First-principles data

| Crystal | Space group | System | Theory | Remark | Isotropic ²⁵Mg hyperfine coupling a [MHz] | Axial ²⁵Mg hyperfine coupling b (A∥ = a + 2b) [MHz] |
|---|---|---|---|---|---|---|
| alpha-quartz SiO2 | P3221 | Mg on Si's site next to interstitial H, charge 0, spin 1/2, about C1 symmetry, nucleus: Mg with 4 O at 1.80 to 1.99 Å, part of the defect, 1.89 Å from the atom with the most spin | DD-PBE0 on HSE06 geometries | the isotropic part lacks core polarization | 5.84 | 0.12 |